First-principles data

Task: estimate the harmonic transition-state theory on optB88-vdW//rev-vdW-DF2 result for the reaction SiHCl2* → SiCl2* + H* on W(110) (remark: the same calculation in rev-vdW-DF2 missed its lab check on barriers; further bonds break past the saddle).
Answer: log10(k_f/s⁻¹) at 200 °C 12.5, log10(k_f/s⁻¹) at 300 °C 12.7, log10(k_f/s⁻¹) at 400 °C 12.8 and 300 °C reverse rate constant per site at unit coverages, log10(k/s⁻¹) 11.4

Task: estimate the harmonic transition-state theory on r²SCAN+rVV10//rev-vdW-DF2 result for BHN(CH3)2* → N(CH3)2* + BH* on Mo(110) (remark: the same calculation in rev-vdW-DF2 missed its lab check on barriers).
Answer: log10(k_f/s⁻¹) at 200 °C -1.3, log10(k_f/s⁻¹) at 300 °C 1.2, log10(k_f/s⁻¹) at 400 °C 3.0 and 300 °C reverse rate constant per site at unit coverages, log10(k/s⁻¹) 3.8

Q: What does harmonic transition-state theory on rev-vdW-DF2 give for CH2CC* dissociation to CHCC* + H* on the IrAl(110) surface exposing both Al and Ir (remark: this method missed its lab check on barriers)?
A: The log10(k_f/s⁻¹) at 200 °C is 1.4, the log10(k_f/s⁻¹) at 300 °C is 3.5, the log10(k_f/s⁻¹) at 400 °C is 5.0 and the 300 °C reverse rate constant per site at unit coverages, log10(k/s⁻¹) is 6.9.

Q: What does harmonic transition-state theory on r²SCAN+rVV10//rev-vdW-DF2 give for the reaction Ru(tmm)(CO)3* → Ru(tmm)(CO)2* + CO* on Al-terminated RuAl(100) (tmm: trimethylenemethane) (remark: the same calculation in rev-vdW-DF2 missed its lab check on barriers; DFT didn't follow the whole path)?
A: The log10(k_f/s⁻¹) at 200 °C is 7.6, the log10(k_f/s⁻¹) at 300 °C is 8.4, the log10(k_f/s⁻¹) at 400 °C is 8.9 and the log10 of the reaction probability per gas-surface collision at 300 °C is 0.0.

Task: estimate the harmonic transition-state theory on r²SCAN+rVV10//rev-vdW-DF2 result for the reaction Ti(NH3)* → Ti* + NH3* on N/Ti-terminated TiN(100) (remark: the same calculation in rev-vdW-DF2 missed its lab check on barriers).
Answer: log10(k_f/s⁻¹) at 200 °C 8.3, log10(k_f/s⁻¹) at 300 °C 9.0, log10(k_f/s⁻¹) at 400 °C 9.5 and 300 °C reverse rate constant per site at unit coverages, log10(k/s⁻¹) 11.9

Task: estimate the harmonic transition-state theory on RPBE//rev-vdW-DF2 result for scission of chemisorbed SiCl into Cl and Si adatoms on Si-terminated NbSi2(10-12).
Answer: log10(k_f/s⁻¹) at 200 °C 3.8, log10(k_f/s⁻¹) at 300 °C 5.3, log10(k_f/s⁻¹) at 400 °C 6.4 and 300 °C reverse rate constant per site at unit coverages, log10(k/s⁻¹) 5.8

Q: What does harmonic transition-state theory on optB88-vdW//rev-vdW-DF2 give for the reaction CHCCHCHCHC* → CCHCHCHC* + CH* on Cu(111) (remark: the same calculation in rev-vdW-DF2 missed its lab check on barriers)?
A: The log10(k_f/s⁻¹) at 200 °C is -5.6, the log10(k_f/s⁻¹) at 300 °C is -2.3, the log10(k_f/s⁻¹) at 400 °C is 0.0 and the 300 °C reverse rate constant per site at unit coverages, log10(k/s⁻¹) is 8.2.

Q: What does harmonic transition-state theory on RPBE//rev-vdW-DF2 give for the dissociation of adsorbed Mo(N(CH3)2)4 into adsorbed Mo(N(CH3)2)3 and N(CH3)2 on Si-terminated Mo3Si(110) (remark: an adsorbed state has a lower form, perhaps behind a barrier; no saddle was found on the path)?
A: The log10(k_f/s⁻¹) at 200 °C is 7.7, the log10(k_f/s⁻¹) at 300 °C is 8.7 and the log10(k_f/s⁻¹) at 400 °C is 9.5.

Q: What does harmonic transition-state theory on rev-vdW-DF2 give for CCN* dissociation to C2* + N* on the NiAl(110) surface exposing both Al and Ni (remark: this method missed its lab check on barriers)?
A: The log10(k_f/s⁻¹) at 200 °C is -7.5, the log10(k_f/s⁻¹) at 300 °C is -4.2, the log10(k_f/s⁻¹) at 400 °C is -1.8 and the 300 °C reverse rate constant per site at unit coverages, log10(k/s⁻¹) is -5.8.

Task: estimate the harmonic transition-state theory on optB88-vdW//rev-vdW-DF2 result for the reaction TiF4* + Al* → TiF3* + AlF* on Al-terminated Al3Ti(110) (remark: the same calculation in rev-vdW-DF2 missed its lab check on barriers; the saddle is only one stage's, and another may be higher; DFT didn't follow the whole path).
Answer: log10 of the site-normalized forward rate constant in s⁻¹ at unit coverages, 200 °C 3.6, log10 of the site-normalized forward rate constant in s⁻¹ at unit coverages, 300 °C 5.2, log10 of the site-normalized forward rate constant in s⁻¹ at unit coverages, 400 °C 6.4 and 300 °C reverse rate constant per site at unit coverages, log10(k/s⁻¹) 8.7

Task: estimate the harmonic transition-state theory on r²SCAN+rVV10//rev-vdW-DF2 result for bond cleavage in Ta(NH3)F* yielding Ta(NH2)F* + H* on ε-TaN(10-11) terminated by N atoms (remark: the same calculation in rev-vdW-DF2 missed its lab check on barriers).
Answer: log10(k_f/s⁻¹) at 200 °C 7.5, log10(k_f/s⁻¹) at 300 °C 8.3, log10(k_f/s⁻¹) at 400 °C 8.9 and 300 °C reverse rate constant per site at unit coverages, log10(k/s⁻¹) -6.2

Q: What does harmonic transition-state theory on RPBE//rev-vdW-DF2 give for the dissociation of adsorbed SiF2N(CH3)2 into adsorbed N(CH3)2 and SiF2 on the Si-terminated C54 TiSi2(111) surface?
A: The log10(k_f/s⁻¹) at 200 °C is 6.8, the log10(k_f/s⁻¹) at 300 °C is 8.1, the log10(k_f/s⁻¹) at 400 °C is 9.0 and the 300 °C reverse rate constant per site at unit coverages, log10(k/s⁻¹) is 12.7.

Q: What does harmonic transition-state theory on optB88-vdW//rev-vdW-DF2 give for the reaction CH3CH(CH3)OH* → CH3CH(CH3)O* + H* on Ir(111) (remark: the same calculation in rev-vdW-DF2 missed its lab check on barriers)?
A: The log10(k_f/s⁻¹) at 200 °C is 6.6, the log10(k_f/s⁻¹) at 300 °C is 7.6, the log10(k_f/s⁻¹) at 400 °C is 8.3, the 300 °C reverse rate constant per site at unit coverages, log10(k/s⁻¹) is 7.3 and the log10 of the reaction probability per gas-surface collision at 300 °C is -1.6.

Task: estimate the harmonic transition-state theory on RPBE//rev-vdW-DF2 result for the reaction Pt(CH3)2(CO)2* → Pt(CH2)(CH3)(CO)2* + H* on Si-terminated PtSi(011) (axes b < a < c) (remark: the barrier may be too low, as DFT didn't follow the whole path; it probably has a faster way to split).
Answer: log10(k_f/s⁻¹) at 200 °C 4.2, log10(k_f/s⁻¹) at 300 °C 5.6, log10(k_f/s⁻¹) at 400 °C 6.6, 300 °C reverse rate constant per site at unit coverages, log10(k/s⁻¹) -1.5 and log10 of the reaction probability per gas-surface collision at 300 °C -10.9

Task: estimate the harmonic transition-state theory on r²SCAN+rVV10//rev-vdW-DF2 result for the reaction Ru(C2H5)Cp(CO)2* → Ru(cyclo[CCHCHCHCH])(C2H5)(CO)2* + H* on Ru(0001) (remark: the same calculation in rev-vdW-DF2 missed its lab check on barriers).
Answer: log10(k_f/s⁻¹) at 200 °C 13.0, log10(k_f/s⁻¹) at 300 °C 13.0, log10(k_f/s⁻¹) at 400 °C 13.0 and log10 of the reaction probability per gas-surface collision at 300 °C 0.0

Task: estimate the harmonic transition-state theory on r²SCAN+rVV10//rev-vdW-DF2 result for the reaction cyclo[C(CH2CH3)(Si)CHCHCHCH]* → (EtCp)* + Si* on Ni-terminated δ-Ni2Si(100) (axes b < a < c) (remark: the same calculation in rev-vdW-DF2 missed its lab check on barriers).
Answer: log10(k_f/s⁻¹) at 200 °C 4.8, log10(k_f/s⁻¹) at 300 °C 6.4 and log10(k_f/s⁻¹) at 400 °C 7.4

Q: What does harmonic transition-state theory on optB88-vdW//rev-vdW-DF2 give for the step in which adsorbed NH3 and adsorbed F react to give adsorbed NH2 and adsorbed HF on Ni/Si-terminated NiSi(111) (remark: the same calculation in rev-vdW-DF2 missed its lab check on barriers)?
A: The log10 of the site-normalized forward rate constant in s⁻¹ at unit coverages, 200 °C is -2.2, the log10 of the site-normalized forward rate constant in s⁻¹ at unit coverages, 300 °C is 0.3 and the log10 of the site-normalized forward rate constant in s⁻¹ at unit coverages, 400 °C is 2.1.

Q: What does harmonic transition-state theory on r²SCAN+rVV10//rev-vdW-DF2 give for the reaction SiCH3* + H* → CH4* + Si* on Si-terminated CoSi2(111) (remark: the same calculation in rev-vdW-DF2 missed its lab check on barriers)?
A: The log10 of the site-normalized forward rate constant in s⁻¹ at unit coverages, 200 °C is -13.6, the log10 of the site-normalized forward rate constant in s⁻¹ at unit coverages, 300 °C is -8.9, the log10 of the site-normalized forward rate constant in s⁻¹ at unit coverages, 400 °C is -5.6 and the 300 °C reverse rate constant per site at unit coverages, log10(k/s⁻¹) is -3.7.

Q: What does harmonic transition-state theory on optB88-vdW//rev-vdW-DF2 give for the reaction Rh(acac)(CO)2* → Rh(acac)(CO)* + CO* on Rh(111) (acac: acetylacetonate) (remark: the same calculation in rev-vdW-DF2 missed its lab check on barriers)?
A: The log10(k_f/s⁻¹) at 200 °C is 10.5, the log10(k_f/s⁻¹) at 300 °C is 10.9, the log10(k_f/s⁻¹) at 400 °C is 11.3, the 300 °C reverse rate constant per site at unit coverages, log10(k/s⁻¹) is 9.9 and the log10 of the reaction probability per gas-surface collision at 300 °C is 0.0.

Task: estimate the harmonic transition-state theory on RPBE//rev-vdW-DF2 result for *Al(CH3)3I + *ScI2 → *Al(CH3)2I + *Sc(CH3)I2 on the mixed Al/Sc-terminated Al3Sc(111) surface (remark: an adsorbate has partly split; the saddle is only one stage's, and another may be higher; DFT didn't follow the whole path).
Answer: log10 of the site-normalized forward rate constant in s⁻¹ at unit coverages, 200 °C 8.1, log10 of the site-normalized forward rate constant in s⁻¹ at unit coverages, 300 °C 8.9 and log10 of the site-normalized forward rate constant in s⁻¹ at unit coverages, 400 °C 9.4

Task: estimate the harmonic transition-state theory on rev-vdW-DF2 result for the reaction BC* → B* + C* on Si-terminated IrSi(011) (axes b < a < c) (remark: this method missed its lab check on barriers; the surface itself rearranges).
Answer: log10(k_f/s⁻¹) at 200 °C -3.3, log10(k_f/s⁻¹) at 300 °C -0.4 and log10(k_f/s⁻¹) at 400 °C 1.6

Q: What does harmonic transition-state theory on RPBE//rev-vdW-DF2 give for AlH3Cl* dissociation to AlH2Cl* + H* on the RhAl(110) surface exposing both Al and Rh?
A: The log10(k_f/s⁻¹) at 200 °C is 12.7, the log10(k_f/s⁻¹) at 300 °C is 12.8, the log10(k_f/s⁻¹) at 400 °C is 12.8 and the 300 °C reverse rate constant per site at unit coverages, log10(k/s⁻¹) is 6.7.

Q: What does harmonic transition-state theory on rev-vdW-DF2 give for CH3CH(CH3)OH* dissociation to CH3CH(CH3)O* + H* at the (111) surface of nickel (remark: this method missed its lab check on barriers)?
A: The log10(k_f/s⁻¹) at 200 °C is 5.9, the log10(k_f/s⁻¹) at 300 °C is 7.2, the log10(k_f/s⁻¹) at 400 °C is 8.1, the 300 °C reverse rate constant per site at unit coverages, log10(k/s⁻¹) is 1.2 and the log10 of the reaction probability per gas-surface collision at 300 °C is -3.5.

Q: What does harmonic transition-state theory on optB88-vdW//rev-vdW-DF2 give for AlF2I* → AlFI* + F* on the Al-terminated Al3Ta(110) surface (remark: the same calculation in rev-vdW-DF2 missed its lab check on barriers)?
A: The log10(k_f/s⁻¹) at 200 °C is 5.1, the log10(k_f/s⁻¹) at 300 °C is 6.5, the log10(k_f/s⁻¹) at 400 °C is 7.5, the 300 °C reverse rate constant per site at unit coverages, log10(k/s⁻¹) is 12.9 and the log10 of the reaction probability per gas-surface collision at 300 °C is 0.0.

Task: estimate the harmonic transition-state theory on r²SCAN+rVV10//rev-vdW-DF2 result for the reaction WOCl4* + SiI3* → WOCl3* + SiClI3* on the Si-terminated tetragonal WSi2(112) surface (remark: the same calculation in rev-vdW-DF2 missed its lab check on barriers; close to its periodic image, so may depend on the cell's size; the barrier may be far too high, as the path may not begin at the reactant's lowest pose; only an estimate, as no saddle converged; further bonds break past the saddle).
Answer: log10 of the site-normalized forward rate constant in s⁻¹ at unit coverages, 200 °C 2.7, log10 of the site-normalized forward rate constant in s⁻¹ at unit coverages, 300 °C 4.5 and log10 of the site-normalized forward rate constant in s⁻¹ at unit coverages, 400 °C 5.8

Q: What does harmonic transition-state theory on rev-vdW-DF2 give for the reaction CH3NC(CH3)NCH* → CH3NC(CH3)NC* + H* on Co/Si-terminated CoSi(100) (remark: this method missed its lab check on barriers; the saddle has no imaginary mode on a rigid slab; a much lower path may exist)?
A: The log10(k_f/s⁻¹) at 200 °C is 2.4, the log10(k_f/s⁻¹) at 300 °C is 4.2, the log10(k_f/s⁻¹) at 400 °C is 5.5 and the 300 °C reverse rate constant per site at unit coverages, log10(k/s⁻¹) is 7.6.

Task: estimate the harmonic transition-state theory on RPBE//rev-vdW-DF2 result for the step NH2* + O* → NH* + OH* on the Al-terminated γ-TiAl(110) surface (remark: the saddle has no imaginary mode on a rigid slab; a lower minimum lies just before the saddle).
Answer: log10 of the site-normalized forward rate constant in s⁻¹ at unit coverages, 200 °C 1.4, log10 of the site-normalized forward rate constant in s⁻¹ at unit coverages, 300 °C 3.4 and log10 of the site-normalized forward rate constant in s⁻¹ at unit coverages, 400 °C 4.7

Q: What does harmonic transition-state theory on rev-vdW-DF2 give for adsorbed RuCl2(CO)3 + adsorbed H → adsorbed RuCl(CO)3 + adsorbed HCl on Ru/Si-terminated CsCl-type RuSi(110) (remark: this method missed its lab check on barriers)?
A: The log10 of the site-normalized forward rate constant in s⁻¹ at unit coverages, 200 °C is 3.4, the log10 of the site-normalized forward rate constant in s⁻¹ at unit coverages, 300 °C is 5.2, the log10 of the site-normalized forward rate constant in s⁻¹ at unit coverages, 400 °C is 6.4 and the 300 °C reverse rate constant per site at unit coverages, log10(k/s⁻¹) is 9.6.

Q: What does harmonic transition-state theory on r²SCAN+rVV10//rev-vdW-DF2 give for the reaction Mo((CH3)3CN)(NH)* → Mo((CH3)3CN)N* + H* on Mo/N-terminated β-Mo2N(001) (remark: the same calculation in rev-vdW-DF2 missed its lab check on barriers; the program warned about an electronic state)?
A: The log10(k_f/s⁻¹) at 200 °C is -1.9, the log10(k_f/s⁻¹) at 300 °C is 0.7, the log10(k_f/s⁻¹) at 400 °C is 2.5 and the 300 °C reverse rate constant per site at unit coverages, log10(k/s⁻¹) is 3.9.

Q: What does harmonic transition-state theory on rev-vdW-DF2 give for the reaction SiH4* + F* → SiH3* + HF* on Si-terminated tetragonal MoSi2(112) (remark: this method missed its lab check on barriers)?
A: The log10 of the site-normalized forward rate constant in s⁻¹ at unit coverages, 200 °C is -8.2, the log10 of the site-normalized forward rate constant in s⁻¹ at unit coverages, 300 °C is -4.8, the log10 of the site-normalized forward rate constant in s⁻¹ at unit coverages, 400 °C is -2.4 and the 300 °C reverse rate constant per site at unit coverages, log10(k/s⁻¹) is 3.2.

Q: What does harmonic transition-state theory on RPBE//rev-vdW-DF2 give for SiH2(CH3)2* → SiH2CH3* + CH3* on Co(0001) (remark: the path may rise further; it probably has a faster way to split; only an estimate, as no saddle converged; further bonds break past the saddle; the reactant is unbound in this method, so this means little)?
A: The log10(k_f/s⁻¹) at 200 °C is 9.4, the log10(k_f/s⁻¹) at 300 °C is 9.9 and the log10(k_f/s⁻¹) at 400 °C is 10.2.

Q: What does harmonic transition-state theory on RPBE//rev-vdW-DF2 give for the reaction SiClN(CH3)2* → SiN(CH3)2* + Cl* on Si-terminated TiSi(210) (axes b < c < a)?
A: The log10(k_f/s⁻¹) at 200 °C is 9.6, the log10(k_f/s⁻¹) at 300 °C is 10.1, the log10(k_f/s⁻¹) at 400 °C is 10.5 and the 300 °C reverse rate constant per site at unit coverages, log10(k/s⁻¹) is 10.3.